Computed values

Crystal & Symmetry & Case & Theory & Remark & Surface energy γ [J m⁻²] & experiment \\
\hline
ordered AlP$_{0.2}$As$_{0.6}$Sb$_{0.2}$ (0 1 0) surface & Cm & slab thickness = 4.1 Å & DFT-r2SCAN & - & 0.7 & - \\
ZrTaNb$_{2}$N$_{4}$ (11$\bar{2}$0) surface & P3m1 & slab thickness = 4.5 Å & r2SCAN+D3(BJ)-ATM & doubtful: it includes the strain energy of another functional's geometry & 2.9 & - \\
TaCu & R-3m & (10-10) surface, 4.8 Å film & DFT-PBEsol & - & 2.1 & - \\
α-lead fluoride (0 0 1) surface & - & slab thickness = 15.3 Å & r2SCAN+rVV10 & doubtful: it includes the strain energy of another functional's geometry & 0.4 & - \\
ZnGeN2 & P21/c & (010) surface, 9.6 Å film & DFT-PBEsol & - & 1.4 & - \\
YSc4N5 & C2/m & (100) surface, 18.8 Å film & DFT-PBE & - & 2.8 & - \\
ordered AlP$_{0.5}$As$_{0.25}$Sb$_{0.25}$ (11$\bar{2}$0) surface & R3m & slab thickness = 10.1 Å & revPBE & doubtful: it includes the strain energy of another functional's geometry & 0.6 & - \\
tetragonal rutile vanadium dioxide (1 0 0) surface & - & slab thickness = 11.4 Å & DFT-PBEsol & - & 0.7 & - \\
TiCuAl$_{2}$ (1 0 0) surface & Pmn2$_{1}$ & slab thickness = 6.2 Å & DFT-PBE & doubtful: it includes the strain energy of another functional's geometry & 1.5 & - \\
ordered Zr$_{0.2}$Ti$_{0.8}$N (0 0 1) surface & I4/m & slab thickness = 6.4 Å & DFT-r2SCAN & - & 1.4 & - \\
silver (0 0 1) surface & - & slab thickness = 4.0 Å & DFT (LDA) & - & 1.3 & Ag (Fm-3m): mean surface energy = 1.14 J/m² \\
TaSi$_{2}$C$_{3}$ (11$\bar{2}$0) surface & P3m1 & slab thickness = 4.7 Å & DFT (LDA) & doubtful: it includes the strain energy of another functional's geometry & 2.6 & - \\
Zr$_{2}$CN (0 1 0) surface & C2/m & slab thickness = 6.6 Å & DFT-PBE & - & 2.9 & - \\
ordered Mo$_{0.5}$W$_{0.5}$Si$_{2}$ (1 0 0) surface & P4/nmm & slab thickness = 6.4 Å & DFT-PBE & - & 2.7 & - \\
KH & Fm-3m & (110) surface, 15.9 Å film & rev-vdW-DF2 & doubtful: it includes the strain energy of another functional's geometry & 0.4 & - \\
PdAu$_{3}$ (1 0 0) surface & C2/m & slab thickness = 9.4 Å & PET-MAD-S 1.6 (machine-learned potential) & - & 1.1 & - \\
W$_{3}$Ge$_{2}$Si$_{4}$ (0 1 0) surface & Fmm2 & slab thickness = 6.9 Å & DFT-PBEsol & - & 2.1 & - \\
HfSnO$_{4}$ (1 1 0) surface & C2/m & slab thickness = 11.3 Å & DFT-PBEsol & doubtful: it includes the strain energy of another functional's geometry & 1.0 & - \\
vacancy-ordered double perovskite rubidium hexachlorotellurate (1 1 1) surface & Fm$\bar{3}$m & slab thickness = 18.3 Å & MACE-MPA-0 (machine-learned potential) & - & 0.1 & - \\
InAl$_{3}$AsBi$_{3}$ (0 1 0) surface & Cm & slab thickness = 8.9 Å & PET-OMAD-S (machine-learned potential) & - & 0.4 & - \\
niobium phosphide (11$\bar{2}$0) surface & P$\bar{6}$m2 & slab thickness = 9.9 Å & SevenNet-l3i5 (machine-learned potential) & - & 2.1 & - \\
TiMoN2 & P-6m2 & (11-20) surface, 5.7 Å film & DFT-PBEsol & - & 2.5 & - \\
orthorhombic barium bromide (0 0 1) surface & Pnma & slab thickness = 19.7 Å & PBEsol+D3(BJ) & doubtful: it includes the strain energy of another functional's geometry & 0.5 & - \\
nickel (0 0 1) surface & - & slab thickness = 3.5 Å & DFT-PBEsol & - & 2.6 & Ni (fcc, Fm-3m): mean surface energy = 1.8 J/m² \\
ordered InP$_{0.5}$As$_{0.5}$ (11$\bar{2}$0) surface & R3m & slab thickness = 4.3 Å & DFT-r2SCAN & doubtful: it includes the strain energy of another functional's geometry & 0.5 & - \\
zinc-blende CdSe & F-43m & (110) surface, 11.0 Å film & DFT-PBE & - & 0.3 & - \\
IrPt$_{3}$ (1 1 0) surface & P4/mmm & slab thickness = 5.9 Å & optB88-vdW & doubtful: it includes the strain energy of another functional's geometry & 2.3 & - \\
Pd$_{4}$Se (0 0 1) surface & P$\bar{4}$2$_{1}$c & slab thickness = 11.3 Å & DFT-r2SCAN & doubtful: it includes the strain energy of another functional's geometry & 1.2 & - \\
Mg$_{5}$ZnO$_{6}$ (0 1 0) surface & Cmmm & slab thickness = 19.0 Å & DFT-PBEsol & - & 1.0 & - \\
rock-salt potassium iodide (0 0 1) surface & - & slab thickness = 14.0 Å & DFT-PBEsol & - & 0.1 & surface energy = 0.139 J/m² ((001) face, extrapolated to 0 K, cleavage or contact angle) \\
hcp Re & P63/mmc & (11-20) surface, 8.3 Å film & PET-OMAD-S (machine-learned potential) & - & 3.5 & - \\
scheelite-type silver perrhenate (0 0 1) surface & - & slab thickness = 5.8 Å & DFT-PBEsol & doubtful: it includes the strain energy of another functional's geometry & 0.3 & - \\